HISS run on Zn vacancy (V_Zn) near the interface of an a-HfO2 film on a-InGaZn4O7, at a depth of 2.2 Å in amorphous InGaZn4O7 from interface 1 (remark: one site in one model; a metastable level in HSE06; the defect moves or rebonds away from this site; includes a wider rearrangement of the stack; the same calculation in HSE06 missed its lab check) finished: (+2/+1) charge transition level above the VBM of amorphous InGaZn4O7 = 1.98 eV, (+1/0) charge transition level above the VBM of amorphous InGaZn4O7 = 1.80 eV, (0/-2) charge transition level above the VBM of amorphous InGaZn4O7 = 1.77 eV
r²SCAN run on defect complex of Sn_Zn and H near the interface of amorphous Al2O3 on amorphous InGaZn4O7, at a depth of 0.3 Å in amorphous InGaZn4O7 from interface 1 (remark: one site in one model; the glass itself may hold the carrier; its depth differs with its charge; the same calculation in HSE06 missed its lab check) finished: (+3/+1) charge transition level above the VBM of amorphous InGaZn4O7 = 1.12 eV